DFT results

CuAsS (P3̄m1), -2.4% isotropic strain within the (101̄0) plane | DFT-LDA | D(E) averaged from about 0.2 eV below to about 0.2 eV above EF 0.244 states/eV per atom | ΔE vs. the undeformed cell 8.037 meV atom⁻¹ | half-trace of the in-plane stress tensor (compression negative) -3.137 GPa
YCaS₂ (P4/mmm) | PET-OMAD-S (machine-learned potential) | Hill-averaged shear modulus GH 43.30 GPa | E_Hill 109.7 GPa | C11 129.8 GPa | C12 84.51 GPa | C13 21.72 GPa | C33 191.0 GPa
CaSc2ZrO6 (R3), at 5 GPa | r²SCAN | min. optical phonon freq. at Γ (imag. as negative) 184.8 cm^-1 | mean electronic dielectric constant ε∞ 4.190 | isotropically averaged refractive index n(λ → ∞) 2.047 | Δn (ne − no) -0.071
Sc3Pd2Ru (P4/mmm) | GGA-PBEsol | electron-phonon resistivity at 300 K 10.1 μΩ cm
Nb₃WC₃ (R3m) | HSE | volume 11.9 Å3/atom
SnNi₂Pd (P4/mmm) | r²SCAN+rVV10 (remark: doubtful: the average over energy may be far from the value at the Fermi level itself, and can even change the other way) | D(E) averaged from about 0.2 eV below to about 0.2 eV above EF 0.572 states/eV per atom
MgBaO₂ (P3₁21) | CAM-B3LYP | theoretical energy band gap 7.81 eV
Fr5HCl4 (I4/m) | GGA-PBEsol | enthalpy of formation -1.56 eV atom⁻¹